First-principles data

Compound & Symmetry & System & Functional & Remark & Result \\
\hline
lead zirconate titanate 50/50 & P4mm, #99 & -0.5% biaxial strain in the (001) plane & PET-OMAD-S (machine-learned potential) & - & E$_{strained}$ − E$_{unstrained}$ 0.343 meV/atom; half-trace of the in-plane stress tensor (compression negative) -0.812 GPa \\
protoenstatite (magnesium metasilicate) & - & +1.2% biaxial strain in the (001) plane & PET-OMAD-S+D3(BJ) (machine-learned potential) & - & E$_{strained}$ − E$_{unstrained}$ 2.279 meV/atom; half-trace of the in-plane stress tensor (compression negative) 2.808 GPa \\
WMoS4 & P-6m2 & +2% biaxial strain in the (0001) plane & PBE+D3(BJ) & - & E$_{strained}$ − E$_{unstrained}$ 11.82 meV/atom; half-trace of the in-plane stress tensor (compression negative) 5.461 GPa \\
Ge$_{3}$SiO$_{8}$ & P2, #3 & +4.5% uniaxial strain along [100] & CHGNet 0.3.0 (machine-learned potential) & - & E$_{strained}$ − E$_{unstrained}$ 13.08 meV/atom; axial stress under uniaxial loading (tensile positive) 10.12 GPa \\
Ru$_{4}$GeSi$_{3}$ & R3, #146 & -1% biaxial strain in the (0001) plane & GGA-PBEsol & - & E$_{strained}$ − E$_{unstrained}$ 3.704 meV/atom; half-trace of the in-plane stress tensor (compression negative) -4.597 GPa \\
Li$_{3}$Na$_{3}$Cl$_{4}$I$_{2}$ & P2/m, #10 & -3% biaxial strain in the (100) plane & PET-MAD-S 1.6+D3(BJ) (machine-learned potential) & - & E$_{strained}$ − E$_{unstrained}$ 7.330 meV/atom; half-trace of the in-plane stress tensor (compression negative) -1.869 GPa \\
GeSi2 & P3m1 & -1% uniaxial strain along [0001] & PET-OMat-S (machine-learned potential) & - & E$_{strained}$ − E$_{unstrained}$ 1.034 meV/atom; axial stress under uniaxial loading (tensile positive) -1.578 GPa \\
TiSi2O6 & C2 & +1% biaxial strain in the (100) plane & rigid-ion Morse (force field) & - & E$_{strained}$ − E$_{unstrained}$ 0.466 meV/atom; half-trace of the in-plane stress tensor (compression negative) 0.493 GPa \\
CoPtSi$_{2}$ & Pmc2$_{1}$, #26 & -1.2% uniaxial strain along [100] & PET-OMat-S (machine-learned potential) & - & E$_{strained}$ − E$_{unstrained}$ 0.461 meV/atom; axial stress under uniaxial loading (tensile positive) -0.907 GPa \\
SiGe$_{7}$ & P$\bar{4}$3m, #215 & +2% biaxial strain in the (110) plane & GFN1-xTB (tight binding) & - & E$_{strained}$ − E$_{unstrained}$ 7.467 meV/atom; half-trace of the in-plane stress tensor (compression negative) 2.408 GPa \\
W$_{2}$GeSi$_{3}$ & Cm, #8 & -1.2% biaxial strain in the (001) plane & MACE-MPA-0 (machine-learned potential) & - & E$_{strained}$ − E$_{unstrained}$ 6.908 meV/atom; half-trace of the in-plane stress tensor (compression negative) -6.745 GPa \\
Sc$_{5}$Y$_{2}$N$_{7}$ & R$\bar{3}$m, #166 & -1.5% biaxial strain in the (0001) plane & r2SCAN meta-GGA & - & E$_{strained}$ − E$_{unstrained}$ 8.536 meV/atom; half-trace of the in-plane stress tensor (compression negative) -7.204 GPa \\
beta-tin(IV) nitride & - & +1% biaxial strain in the (0001) plane & GGA-PBEsol & - & E$_{strained}$ − E$_{unstrained}$ 2.243 meV/atom; half-trace of the in-plane stress tensor (compression negative) 2.070 GPa \\
Cd$_{6}$TeS$_{3}$Se$_{2}$ & Cm, #8 & -0.5% biaxial strain in the (001) plane & r2SCAN meta-GGA & - & E$_{strained}$ − E$_{unstrained}$ 0.287 meV/atom; half-trace of the in-plane stress tensor (compression negative) -0.328 GPa \\
ZrHf$_{2}$C$_{3}$ & Cmcm, #63 & -0.8% biaxial strain in the (001) plane & PET-OMat-S (machine-learned potential) & - & E$_{strained}$ − E$_{unstrained}$ 2.823 meV/atom; half-trace of the in-plane stress tensor (compression negative) -4.474 GPa \\
InGa2N3 & P63mc & -1.5% biaxial strain in the (0001) plane & PET-MAD-S 1.6 (machine-learned potential) & - & E$_{strained}$ − E$_{unstrained}$ 6.532 meV/atom; half-trace of the in-plane stress tensor (compression negative) -5.580 GPa \\
TiSe2O6 & P21/c & +1.6% biaxial strain in the (001) plane & MACE-MPA-0 (machine-learned potential) & - & E$_{strained}$ − E$_{unstrained}$ 1.591 meV/atom; half-trace of the in-plane stress tensor (compression negative) 1.028 GPa \\
hafnium disulphide & - & nanosheet, +3% biaxial strain in its plane & PET-OMat-S (machine-learned potential) & - & E$_{strained}$ − E$_{unstrained}$ 19.32 meV/atom; mean in-plane 2D stress (positive = tensile) 2.509 N/m \\
cuprite (dicopper oxide) & - & +2.4% biaxial strain in the (001) plane & rigid-ion Morse (force field) & - & E$_{strained}$ − E$_{unstrained}$ -1.237 meV/atom; half-trace of the in-plane stress tensor (compression negative) -0.662 GPa \\
PtZrS$_{4}$ & P2/m, #10 & -1.5% uniaxial strain along [010] & PET-OMat-S+D3(BJ) (machine-learned potential) & - & E$_{strained}$ − E$_{unstrained}$ 1.883 meV/atom; axial stress under uniaxial loading (tensile positive) -2.116 GPa \\
WMoN2 & P3m1 & +0.75% biaxial strain in the (0001) plane & DFT-LDA & doubtful & E$_{strained}$ − E$_{unstrained}$ 2.420 meV/atom \\
Al$_{4}$RuOs & C2/m, #12 & +1.2% shear strain between [010] and [100] & PET-MAD-S 1.6 (machine-learned potential) & - & E$_{strained}$ − E$_{unstrained}$ 0.928 meV/atom; shear stress σ$_{s}$ 1.867 GPa \\
Ba2ZrTiO6 & P4/mmm & -1.2% biaxial strain in the (001) plane & HSE06 hybrid DFT & doubtful: it includes the strain energy of another functional's geometry & E$_{strained}$ − E$_{unstrained}$ 7.290 meV/atom \\
B1 aluminium nitride & - & -1.5% biaxial strain in the (110) plane & MEAM (force field) & - & E$_{strained}$ − E$_{unstrained}$ 8.552 meV/atom; half-trace of the in-plane stress tensor (compression negative) -11.10 GPa \\
GeSi$_{5}$C$_{2}$ & R3m, #160 & +1% biaxial strain in the (0001) plane & GGA-PBEsol & doubtful & E$_{strained}$ − E$_{unstrained}$ 1.031 meV/atom \\
vacancy-ordered double perovskite cesium hexaiodostannate(IV) & - & -2% uniaxial strain along [001] & PET-OMAD-S (machine-learned potential) & - & E$_{strained}$ − E$_{unstrained}$ 0.589 meV/atom; axial stress under uniaxial loading (tensile positive) -0.210 GPa \\
NiFeS$_{4}$ & P2/m, #10 & -1% uniaxial strain along [100] & MACE-MPA-0 (machine-learned potential) & - & E$_{strained}$ − E$_{unstrained}$ 0.727 meV/atom; axial stress under uniaxial loading (tensile positive) -1.648 GPa \\
CuPt-ordered Ga2PAs & R3m & +2.4% uniaxial strain along [0001], other dimensions held & GGA-PBE & - & E$_{strained}$ − E$_{unstrained}$ 5.269 meV/atom; axial stress under uniaxial loading (tensile positive) 3.291 GPa \\
Ga$_{6}$P$_{5}$As & Pmm2, #25 & -0.8% biaxial strain in the (100) plane & MACE-MPA-0 (machine-learned potential) & - & E$_{strained}$ − E$_{unstrained}$ 1.347 meV/atom; half-trace of the in-plane stress tensor (compression negative) -1.264 GPa \\
AuMn & C2/m, #12 & -0.5% biaxial strain in the (100) plane & GGA-PBEsol & doubtful: a label or description may not fit the structure that was computed & E$_{strained}$ − E$_{unstrained}$ 1.013 meV/atom; half-trace of the in-plane stress tensor (compression negative) -1.673 GPa \\
AlAgK$_{2}$Cl$_{6}$ & Fm$\bar{3}$m, #225 & +1.6% biaxial strain in the (001) plane, other dimensions held & PET-MAD-S 1.6+D3(BJ) (machine-learned potential) & - & E$_{strained}$ − E$_{unstrained}$ 3.034 meV/atom; half-trace of the in-plane stress tensor (compression negative) 1.155 GPa \\
Zn$_{2}$SeTe & R3m, #160 & +3% uniaxial strain along [0001], other dimensions held & r2SCAN meta-GGA & - & E$_{strained}$ − E$_{unstrained}$ 6.699 meV/atom; axial stress under uniaxial loading (tensile positive) 3.070 GPa \\